When Al4MgZnS8 [F-43m] is calculated with PBEsol, the E_form is -1.15 eV atom⁻¹.

We ran PBEsol on ordered Zn0.25Cd0.75Te [#215] and found that its E_form is -0.38 eV atom⁻¹.

We ran SevenNet-0 (machine-learned potential) on PdCoSi2 [#99] (remark: doubtful: it relaxed to a cell whose proportions differ from the given one's by over 8%) and found that its E_form is -0.48 eV atom⁻¹.

When ScB2N3 [P3m1] is calculated with PET-OMat-S (machine-learned potential), the E_form is -0.70 eV atom⁻¹.

When Na2YAuI6 [#225] is calculated with PET-MAD-S 1.6 (machine-learned potential), the E_form is -1.12 eV atom⁻¹.

We ran r2SCAN+D4 on ordered Na0.5Li0.5Se0.75S0.25 [#156] (remark: doubtful: it includes the strain energy of another functional's geometry) and found that its E_form is -0.98 eV atom⁻¹.

When Hf3Nb3C4 [#156] is calculated with MACE-MPA-0 (machine-learned potential), the E_form is -0.59 eV atom⁻¹.

We ran revPBE on K2BiPb3 [R-3m] and found that its E_form is -0.27 eV atom⁻¹.